Calculated properties

r²SCAN predicts that SnCd6Si5P9As3 in P1, No. 1 (large pair separation) has a pair interaction energy (negative = attractive) of -0.037 eV. HSE predicts that Hf2Zr6AsP7 in P4/mmm (far pair) (remark: doubtful: it includes the strain energy of another functional's geometry) has a pair interaction energy (negative = attractive) of 0.073 eV. r²SCAN predicts that Zr3Ca3Te3S2O16 in P1, No. 1 (large pair separation) has a pair interaction energy (negative = attractive) of -0.082 eV. HSE predicts that the hafnium tungsten molybdenum carbide Hf2W10Mo9C21 in P-62m, No. 189 (large pair separation) (remark: doubtful: it includes the strain energy of another functional's geometry) has a pair interaction energy (negative = attractive) of -0.016 eV. GGA-PBEsol gives Zn3Sr4SF13 in P-62m, No. 189 (middle one of the dopant pairs) (remark: doubtful: the cell's symmetry or starting geometry may have kept it from a lower structure) a pair interaction energy (negative = attractive) of 0.397 eV. r²SCAN gives Ti2Hf2Pb4SeO11 in P1, No. 1 (large pair separation) (remark: doubtful: the reference from which the result counts may be unsound) a pair interaction energy (negative = attractive) of 0.391 eV. HSE predicts that GaSn6Ge8C3 in P1, No. 1 (large pair separation) (remark: doubtful: it includes the strain energy of another functional's geometry) has a pair interaction energy (negative = attractive) of -0.202 eV. r²SCAN predicts that the manganese aluminum cadmium silicide Mn3Al8CdSi in Cm, No. 8 (middle one of the dopant pairs) (remark: doubtful: the cells may be in different spin or electronic states, so their differences needn't come from the stated change) has a pair interaction energy (negative = attractive) of -1.409 eV.